First-principles data

When bis(1-dimethylamino-2-propoxo)nickel adsorbed on SiOCH, modeled as methylated amorphous SiO₂ with 2.8 Si-CH₃ and 1.4 OH per nm² (lateral cell area: 1.45 nm²) is calculated with rev-vdW-DF2//r2SCAN+rVV10 (remark: not checked against measurements; one patch of a glass that a learned potential made; the slab may have a lower form), the molecular adsorption energy (negative if bound) is -1.20 eV.
We ran r2SCAN+rVV10 on the reaction HfCp(NMe2)3 → C11H22HfN3* + H* (by C-H scission; HfCp(NMe2)3 = (cyclopentadienyl)tris(dimethylamido)hafnium) at a full inhibitor layer of benzenethiol (bound by PhSH → C6H5S* + ½ H2; 1.9 per nm²), less one molecule per cell, on bare Ru(0001) surface (lateral cell area: 1.57 nm²) (remark: not checked against measurements; an unconfirmed saddle; the inhibitors move aside, over an unknown barrier) and found that its transition-state energy (relative to the separated reactants) is -1.77 eV, its activation barrier (from the adsorbed state) is 0.43 eV and its shift of the transition-state energy by the inhibitor (inhibited less uninhibited surface, each at its best site) is 1.29 eV.
We ran transition-state theory on optB88-vdW//r2SCAN+rVV10 on the reaction [C6H6N]* + Ru(cymene)(chd) → [C6H6N]Ru(cymene)* + chd (Ru(cymene)(chd) = (1,3-cyclohexadiene)(p-cymene)ruthenium) at a full inhibitor layer of aniline (bound by aniline → C6H6N* + ½ H2; 4.5 per nm²), less one molecule per cell, on bare TiN(100) slab (lateral cell area 1.78 nm², under 10 Pa of gas) (remark: not checked against measurements; a spectator ligand has slipped on or left its metal; an unconfirmed saddle; with estimated vibrations) and found that its log10 of the reaction probability per collision (250 °C) is -21.1.
We ran r2SCAN+rVV10 on dichlorodimethylsilane adsorbed on a-HfO₂ slab with 6.7 surface OH per nm² (lateral cell area: 1.19 nm²) (remark: not checked against measurements; includes a rearrangement of the surface; one patch of a glass that a learned potential made; the adsorbed molecule has a nearly broken bond) and found that its molecular adsorption energy (negative if bound) is -0.88 eV.
When the reaction Hf(NMe2)4 → C8H23HfN4* + H* (by C-H scission; Hf(NMe2)4 = tetrakis(dimethylamido)hafnium) at a full inhibitor layer of acetone (bound by acetone → C3H5O* + ½ H2; 4.7 per nm²), less one molecule per cell, on bare W(110) surface (lateral cell area 1.48 nm², under 10 Pa of gas) is calculated with transition-state theory on rev-vdW-DF2//r2SCAN+rVV10 (remark: not checked against measurements; with estimated vibrations), the Arrhenius activation energy of the reaction from the adsorbed state (250 °C) is 0.60 eV, the log10 of the rate constant of the reaction from the adsorbed state in s⁻¹ (250 °C) is 2.7, the log10 of the reverse rate constant in s⁻¹ (250 °C) is 7.5 and the log10 of the reaction probability per collision (250 °C) is -9.9.
When the reaction Ru(EtCp)2 → Ru(EtCp)* + EtCp* (Ru(EtCp)2 = bis(ethylcyclopentadienyl)ruthenium) at a full inhibitor layer of imidazole (bound by imidazole → C3H3N2* + ½ H2; 6.1 per nm²) on bare Cu(111) surface (lateral cell area 1.48 nm², under 10 Pa of gas) is calculated with transition-state theory on r2SCAN+rVV10 (remark: not checked against measurements; a surface atom is drawn up, over an unknown barrier; from a constrained structure, not a true saddle; the final products' energy is unknown; with estimated vibrations), the log10 of the net rate per site in s⁻¹, ignoring competing reactions (150 °C) is -48.8, the log10 of the net rate per site in s⁻¹, ignoring competing reactions (250 °C) is -39.6 and the log10 of the net rate per site in s⁻¹, ignoring competing reactions (350 °C) is -33.3.
We ran r2SCAN+rVV10 on the reaction Ru(PhEt)(Et-chd·H)* + H2 → RuH(PhEt)(Et-chd·H)* + H* (with that H on an atom that held the fragment) on β-Si3N4(0001) with 6.0 OH and 6.0 NH per nm², carrying the product of O-H* + Ru(PhEt)(Et-chd) → O-Ru(PhEt)(Et-chd·H)* (1.50 nm² cell) (remark: the slab has a lower form) and found that its Bader charge of the reacting O atom at the transition state is -1.56 e and its Bader charge of the reacting Ru atom at the transition state is 0.86 e.